{"compound": "Rb2PbSeS", "space_group": "P21/m", "method": "HSE", "theoretical energy gap [eV]": 1.75}
{"compound": "MnN₂Br₂", "space_group": "C2/m, monoclinic", "method": "HSE", "theoretical energy gap [eV]": 4.67}